Calculated properties

Fr3Mn2O8 (R-3m) was studied in r²SCAN+U, where its principal component of the electric field gradient at the manganese site equals 5.20 ×10²¹ V/m², its asymmetry parameter of the electric field gradient at Mn equals 0.03, its unsigned quadrupole coupling constant (QCC) of Mn equals 41.5 MHz and its highest-frequency Mn NQR line equals 12.4 MHz.
LaTiRh2Al (I-4m2) was studied in r2SCAN, where its ⟨q_Bader⟩(La) equals 1.47 e, its ⟨q_Bader⟩(Ti) equals 1.31 e, its ⟨q_Bader⟩(Rh) equals -2.18 e and its ⟨q_Bader⟩(Al) equals 1.58 e.
Within r²SCAN+rVV10, Bi2ZrS5 (Cmcm) is found to have a cell volume per atom of 28.2 Å³ per atom.
monoclinic CsInP (C2/m) was studied in r²SCAN+rVV10, where its enthalpy of formation equals -0.54 eV atom⁻¹.